DFT results

Calculations on BiGeTe3 (R-3) (start: HSE06) with GW (G0W0 from HSE06) yield a calculated E_gap of 0.71 eV. Calculations on Bi8ScIn3Nb4O28 (P2/m) with HSE06 hybrid DFT yield an E_form of -1.86 eV per atom. Calculations on tetragonal YMgSn₂ (No. 121) with r2SCAN meta-GGA yield a crystallographic density Dx of 5.82 g/cc, a ΔE vs. competing phases of -7 meV/atom, a cohesive energy Ec of 3.65 eV per atom and a density of states at the Fermi level of 0.19 per eV per atom. With HSE06 hybrid DFT, we obtain for tetragonal Ga₄GeSb₂Te (No. 82) a calculated E_gap of 1.00 eV. With r2SCAN meta-GGA, we obtain for tetragonal Ba₄HfTi₃O₁₂ (No. 107) a r2SCAN-calculated ε_inf of 5.25. Calculations on rhombohedral Mo₃Se₃Br (No. 148) with r2SCAN meta-GGA (remark: the magnetic order is undecided) yield a net magnetization of 0.00 μB per atom. With r2SCAN meta-GGA, we obtain for monoclinic Mg₅Al₇O₁₆ (No. 10) (remark: the magnetic order is undecided) a net magnetization of 0.04 μB per atom. With r2SCAN meta-GGA, we obtain for monoclinic CuSn₂Sb₃ (No. 9) a crystallographic density Dx of 5.81 g/cc, a ΔE vs. competing phases of 19 meV/atom, a cohesive energy Ec of 3.00 eV per atom and a density of states at the Fermi level of 0.05 per eV per atom. With r²SCAN+rVV10, we obtain for cubic Si₃As₄(211) surface (No. 215) (remark: may be polar) a surface energy σ of 1.01 J m-2. With a hydrogen-like model (on r²SCAN+rVV10's band mass), we obtain for interstitial Ag in MgHgZn2Se4 (I-42m) (remark: a hydrogen-like estimate) a donor CTL below the CB minimum of 0.02 eV and an ionization energy of the deepest defect level, measured from the nearer band edge of 0.02 eV. Calculations on hexagonal Hf₄ZnN₂ (No. 194) with r2SCAN meta-GGA yield a volume of 15.5 Å³ per atom. Calculations on the (11-21) surface of TiCoSi (P-62m) (slab: large) with learned potential, on a structure that it relaxed and DFT didn't yield a ΔE_H* (MLFF energy and relaxation, not DFT-relaxed) of -0.92 eV, a ΔE_N* (MLFF energy and relaxation, not DFT-relaxed) of -1.44 eV and a MLIP-predicted adsorption energy difference (H minus N) at the MLIP-optimized geometry without DFT reoptimization of 0.52 eV. Calculations on Mo7SeBr16Cl8 (Cm) with r²SCAN+U+rVV10 yield a crystallographic density Dx of 4.14 g/cc and a ΔE vs. competing phases of 73 meV/atom. Calculations on the (105) surface of Rh5HgGa4 (P4/mmm) with r2SCAN meta-GGA yield a surface energy σ of 1.48 J m-2. With r2SCAN meta-GGA, we obtain for MgV5O10 (P-1) a site magnetic moment (max.) of 1.36 μB, a net magnetization of 0.50 T, an absolute spin polarisation at the Fermi level of 100 % and an energy change from FM to the most stable non-FM ordering of 10 meV per magnetic atom. Calculations on monoclinic Ag₂Te with r²SCAN+rVV10 yield an E_form of -0.08 eV per atom. As measured, it has a formation enthalpy of -36 kJ/mol, or -0.124 eV/atom (298.15 K). Calculations on monoclinic In₃AsP₂(101) surface (No. 9) with r²SCAN+rVV10 yield a surface energy σ of 0.79 J m-2. Calculations on rock-salt TiC (Fm-3m) with r2SCAN meta-GGA yield a modulus of rigidity (G) of 193 GPa and an elastic modulus (E) of 466 GPa. In experiments on TiC (Fm-3m), the shear modulus is 186 GPa (single crystal, 298 K, carbon-deficient, C/Ti 0.91) and the Young's modulus is 430 GPa (298 K). With the study of a defect in HSE06 (on r²SCAN's structures), we obtain for F on O's site in Ca2VO4Br (Pbcm) a deepest defect level from the nearest band edge (HSE06) of 2.06 eV and an EC − ED of the dopant (HSE06) of 2.10 eV. With r2SCAN meta-GGA, we obtain for interstitial O in Mg2Ag3Ga (Cmmm) a binding energy for single-O insertion of 2.88 eV, a ΔV_rel(O_i) of 7.7 Å3 and a change in total magnetic moment of the cell on adding one O atom of 0.00 μB. With r2SCAN meta-GGA, we obtain for rhombohedral CuSeCN (No. 160) a volume of 19.5 Å³ per atom. Calculations on tetragonal Rb₂CaCl₄ (No. 139) with r2SCAN meta-GGA yield a volume of 33.5 Å³ per atom. With r2SCAN meta-GGA, we obtain for TbMg4O(BO3)3 (Cm) an electronic dielectric constant of 2.95, a lowest optical phonon frequency ω_opt(Γ) of -121 cm^-1 and a maximum zone-center phonon frequency with LO-TO splitting of 1429 cm^-1. With r2SCAN meta-GGA, we obtain for hexagonal Zr₃Al (No. 194) a K0 of 102 GPa. Calculations on parkerite-type Pd₃Bi₂Se₂ with r2SCAN meta-GGA yield a net magnetization of 0.00 μB per atom. Calculations on a neutral selenium monovacancy (VSe) in monoclinic Cu₂Al₂TeSe₃ (No. 5) with r²SCAN+rVV10 yield a change in total cell magnetization due to one vacancy of 0.00 μB. Calculations on the (011) surface of CaMgAl (Imma) with r2SCAN meta-GGA yield a surface energy σ of 0.81 J m-2. With r²SCAN+rVV10, we obtain for tetragonal MgNb₂O₆(211) surface (No. 136) a surface energy σ of 1.40 J m-2. Calculations on a neutral oxygen monovacancy (VO) in CaMgSi₂O₆ diopside with r²SCAN+U yield a change in total cell magnetization due to one vacancy of 0.00 μB. With r2SCAN meta-GGA, we obtain for cubic Ta₃Re (No. 225) a calculated E_gap of 0.00 eV. Calculations on orthorhombic Y₂Pd₄Zn₃(101) surface (No. 64) with r2SCAN meta-GGA yield a surface energy σ of 1.31 J m-2. With the study of doping limits (r²SCAN, against HSE06's band edges), we obtain for orthorhombic Zn₂PtO₄ (No. 74) a CBM energy minus n-type Fermi-level pinning energy of 0.77 eV, a p-type pinning energy relative to the VBM of 0.36 eV and a lower of the two doping limits, each measured into the gap from its band edge of 0.36 eV.